Simulation summary

θ-aluminum(III) oxide, Vac_Al defect, Al site, CN = 4 (O), d_avg = 1.77 Å, M = 2 μB (q = -1), 1 μB (q = -2), metastable at q = -2; DD-r²SCAN (remark: such values missed their lab check); reorganisation energy λ for q = -1, starting at the q = -2 equilibrium geometry 1.59 eV; S (q = -1, from the q = -2 geometry) 23; effective harmonic phonon energy of the q = -1 potential energy curve in the -1/-2 configuration coordinate diagram 63 meV; reorganisation energy λ for q = -2, starting at the q = -1 equilibrium geometry 1.60 eV; S (q = -2, from the q = -1 geometry) 22; effective harmonic phonon energy of the q = -2 potential energy curve in the -1/-2 configuration coordinate diagram 68 meV
4H-carborundum (P6₃mc), nearest-neighbor Fᵢ–Si_C pair, C_k site, net magnetic moment 0 μB when the charge is +3 and 1 μB when it is +2; HISS (remark: one charge is never the lowest (negative U); from an extrapolated curve; such values missed their lab check); reorganisation energy λ for q = +2, starting at the q = +3 equilibrium geometry 1.63 eV; S (q = +2, from the q = +3 geometry) 38